## SrPb2Te3 [Immm]
r2SCAN results
bulk modulus K: 39 GPa

## Co2NiGa3 [P-3m1]
r2SCAN results
remark: doubtful
bulk modulus K: 176 GPa

## Zn6SiGe2O12 [P1]
MACE-MPA-0 (machine-learned potential) results
bulk modulus K: 107 GPa

## Mn2Fe2PdNi3 [P4/mmm]
PBEsol results
bulk modulus K: 176 GPa

## CoPt5Ni6 [Immm]
PET-OMat-S (machine-learned potential) results
bulk modulus K: 202 GPa

## LaNbSi3 [P6_3/mmc]
PET-MAD-S 1.6 (machine-learned potential) results
bulk modulus K: 107 GPa

## Ca2Pd3Sb2 [C2/m]
PET-MAD-S 1.6 (machine-learned potential) results
bulk modulus K: 76 GPa

## SrCuGa2Al [I-4m2]
MACE-MPA-0 (machine-learned potential) results
bulk modulus K: 55 GPa

## MgCd3O4 [Pmmm]
PBEsol results
bulk modulus K: 148 GPa

## Mg2LaCd3 [Amm2]
PET-OMat-S (machine-learned potential) results
bulk modulus K: 40 GPa

## CoPt2Ni4 [R3m]
EAM (force field) results
bulk modulus K: 183 GPa

## SrNbNO2 [I4cm]
PBEsol results
bulk modulus K: 133 GPa

## Na4GaI5 [C2/m]
PET-OMat-S (machine-learned potential) results
bulk modulus K: 16 GPa

## BaCoRhGe2 [I-4m2]
PBEsol results
bulk modulus K: 72 GPa

## Pt4NiCo5 [Cmmm]
PBEsol results
bulk modulus K: 249 GPa

## Sc6Bi3TeS2 [C2/m]
PET-MAD-S 1.6 (machine-learned potential) results
bulk modulus K: 68 GPa